DFT results

Zn(C$_2$H$_5$)$_2$(a) + MoF$_6$(a) → Zn(C$_2$H$_5$)$_2$F(a) + MoF$_5$(a) on a Mo(110) surface by RPBE//rev-vdW-DF2 (remark: an adsorbed state has a lower form, perhaps behind a barrier; the path may rise further; only an estimate, as no saddle converged; further bonds break past the saddle) => activation barrier from the separately adsorbed reactants 0.08 eV
reaction Ru(EtCp)2* + O* → Ru(cyclo[C(CHCH3)CHCHCHCH])(EtCp)* + OH* on Ru(0001) precovered with 7.5 O per nm², slab cell with a surface area of 1.59 nm² by RPBE//rev-vdW-DF2 => activation barrier from the separately adsorbed reactants 2.01 eV
surface step CH$_2$CH* + O* → CH$_2$C* + OH* on the (211) face of rhodium by r²SCAN+rVV10//rev-vdW-DF2 (remark: the same calculation in rev-vdW-DF2 missed its lab check; the slab's lower magnetic state isn't used) => activation barrier from the separately adsorbed reactants 0.87 eV
surface step CH$_2$CO* + O* → CHCO* + OH* on the (111) face of iridium by RPBE//rev-vdW-DF2 => activation barrier from the separately adsorbed reactants 1.08 eV
elementary step HI(ads) + Br(ads) → HBr(ads) + I(ads) on W(110) by optB88-vdW//rev-vdW-DF2 (remark: the same calculation in rev-vdW-DF2 missed its lab check) => activation barrier from the separately adsorbed reactants 0.20 eV